DFT results

Compound	Symmetry	System	Method	Remark	Isotropic component of the ¹⁷⁷Hf hyperfine tensor [MHz]	¹⁷⁷Hf anisotropic hyperfine parameter b (A∥ = a + 2b) [MHz]
HfO2	Pca21	C on O's site next to Ti on Hf's site, charge +1, spin 1/2, on the O site with 3 Hf at a mean 2.10 Å, about C1 symmetry, nucleus: Hf with 7 O at 2.09 to 2.27 Å, 3.11 Å from the atom with the most spin	r2SCAN on HSE06 geometries	hardly checked against measurements for such a metal; this charge is never the stable one; the electron may be partly the host's own; the isotropic part lacks core polarization	19.5	1.35